{"compound": "NbPtIn", "space_group": "F-43m", "method": "r2SCAN meta-GGA", "ρ [g/cc]": 11.03, "decomposition energy ΔEd (compound minus competing phases) [meV per atom]": 11, "cohesion energy [eV/atom]": 5.38}
{"compound": "Ir9O", "space_group": "Cmcm", "method": "r2SCAN meta-GGA", "ρ [g/cc]": 20.41, "decomposition energy ΔEd (compound minus competing phases) [meV per atom]": 208, "cohesion energy [eV/atom]": 6.63, "electronic DOS g(EF) [per eV per atom]": 0.95}
{"compound": "TiV2ZnC2", "space_group": "P6_3/mmc", "method": "r2SCAN meta-GGA", "ρ [g/cc]": 5.81, "decomposition energy ΔEd (compound minus competing phases) [meV per atom]": 13, "cohesion energy [eV/atom]": 5.73, "electronic DOS g(EF) [per eV per atom]": 0.54}
{"compound": "Sr2GeNbO6", "space_group": "Fm-3m", "system": "without spin polarization", "method": "r2SCAN meta-GGA", "ρ [g/cc]": 6.01, "cohesion energy [eV/atom]": 5.81, "electronic DOS g(EF) [per eV per atom]": 0.597}
{"compound": "Sc13N15", "space_group": "P4/nmm", "method": "r2SCAN meta-GGA", "ρ [g/cc]": 3.96, "decomposition energy ΔEd (compound minus competing phases) [meV per atom]": 25, "cohesion energy [eV/atom]": 6.44}
{"compound": "Mg7Be16N15", "space_group": "C2/m", "method": "SCAN", "ρ [g/cc]": 3.05}
{"compound": "Sc3HgC", "space_group": "Pm-3m", "method": "r2SCAN meta-GGA", "ρ [g/cc]": 6.26, "decomposition energy ΔEd (compound minus competing phases) [meV per atom]": -64, "cohesion energy [eV/atom]": 4.70, "electronic DOS g(EF) [per eV per atom]": 0.79}
{"compound": "HfMo2In2C2", "space_group": "P6_3/mmc", "method": "r2SCAN meta-GGA", "ρ [g/cc]": 9.67, "decomposition energy ΔEd (compound minus competing phases) [meV per atom]": 25, "cohesion energy [eV/atom]": 5.74, "electronic DOS g(EF) [per eV per atom]": 0.45}
{"compound": "Ga10O14S", "space_group": "C2/m", "method": "r2SCAN meta-GGA", "ρ [g/cc]": 5.79, "decomposition energy ΔEd (compound minus competing phases) [meV per atom]": 40, "cohesion energy [eV/atom]": 4.81}
{"compound": "K4Bi3SbO12", "space_group": "P-1", "method": "r2SCAN meta-GGA", "ρ [g/cc]": 5.46, "decomposition energy ΔEd (compound minus competing phases) [meV per atom]": 4, "cohesion energy [eV/atom]": 3.75}
{"compound": "VW3C4", "space_group": "P6_3mc", "method": "DFT (PBEsol)", "ρ [g/cc]": 13.59, "decomposition energy ΔEd (compound minus competing phases) [meV per atom]": 77, "electronic DOS g(EF) [per eV per atom]": 0.34}
{"compound": "BeTeO4", "space_group": "I-4", "method": "r2SCAN meta-GGA", "ρ [g/cc]": 3.75, "cohesion energy [eV/atom]": 4.38}
{"compound": "Sb(SO4)F3", "space_group": "P2_13", "method": "r2SCAN+rVV10", "ρ [g/cc]": 3.66, "decomposition energy ΔEd (compound minus competing phases) [meV per atom]": -58, "cohesion energy [eV/atom]": 4.01}
{"compound": "ScMo3", "space_group": "P3m1", "method": "r2SCAN meta-GGA", "ρ [g/cc]": 7.87, "decomposition energy ΔEd (compound minus competing phases) [meV per atom]": 98, "cohesion energy [eV/atom]": 5.13, "electronic DOS g(EF) [per eV per atom]": 0.74}
{"compound": "YInO2", "space_group": "R-3m", "method": "r2SCAN+rVV10", "ρ [g/cc]": 5.82, "cohesion energy [eV/atom]": 5.84, "electronic DOS g(EF) [per eV per atom]": 0.097}
{"compound": "BaZr2Ir3PtAl2", "space_group": "P4/nmm", "method": "r2SCAN meta-GGA", "ρ [g/cc]": 10.81, "decomposition energy ΔEd (compound minus competing phases) [meV per atom]": 84, "cohesion energy [eV/atom]": 6.20, "electronic DOS g(EF) [per eV per atom]": 0.51}